{"compound": "baddeleyite (ZrO2)", "system": "H interstitial, charge 0, spin 1/2, about C1 symmetry, nucleus: Zr with 7 O at 2.13 to 2.26 Å and 1 H at 2.36 Å, with the most spin", "method": "r²SCAN on HSE06 geometries", "remark": "not checked against measurements; this charge is never the stable one", "CQ(⁹¹Zr) [MHz]": -12.5}
{"compound": "ordered Hf0.5Zr0.5O2", "space_group": "Pc", "system": "Cu substituting for Hf, polar orthorhombic phase, Hf and Zr in alternate (001) planes, charge +1, spin 2, about C1 symmetry, nucleus: Zr with 7 O at 2.04 to 2.30 Å, 3.62 Å from the atom with the most spin", "method": "HSE06", "remark": "not checked against measurements; this charge is never the stable one; a lower, rearranged state exists", "CQ(⁹¹Zr) [MHz]": 20.2, "η": 0.82}